First-principles data

When monoclinic VNbO5 [C2/m, No. 12] is calculated with GGA-PBEsol (remark: doubtful), the directionally averaged hole effective mass (harmonic mean) is 2.894 mₑ.

When tetragonal WAs [I41md, No. 109] is calculated with GGA-PBEsol, the calculated band gap is 0.00 eV.